First-principles data

Within PBE, trigonal yttrium oxide sulfide (-1% biaxial strain in the (11-20) plane) is found to have a hole mass (harmonic mean over directions) of 1.037 m_e, an energy relative to the unstrained cell of 2.271 meV/atom and a mean in-plane stress, positive in tension of -2.111 GPa.